According to r²SCAN molecular dynamics, the recoil ejection of HfCl3 from the surface of chlorinated m-HfO2(-111) with 2.3 terminal Cl and 6.9 bridging Cl per nm² (kick along the outward normal to the group HfCl3 as a whole with ligands that it shared with its neighbours, which has 4 Hf-O and 5 Cl-Hf bonds to the surface and whose Hf lies 2.16 Å below the highest atom, 1.31 nm² cell at 0 K, one trajectory after a recoil of 17.21 eV) (remark: may be off, as the trajectory didn't conserve energy well) has a net spin moment inside the atomic spheres of the HfCl3 at 160.53 fs of 0.00 μB, a net spin moment inside the atomic spheres of the HfCl3 at 199.53 fs of 0.00 μB, a net spin moment inside the atomic spheres of the HfCl3 at 238.53 fs of 0.00 μB, a net spin moment inside the atomic spheres of the HfCl3 at 280.53 fs of 0.00 μB, a net spin moment inside the atomic spheres of the HfCl3 at 325.53 fs of 0.00 μB and a net spin moment inside the atomic spheres of the HfCl3 at 370.52 fs of 0.15 μB.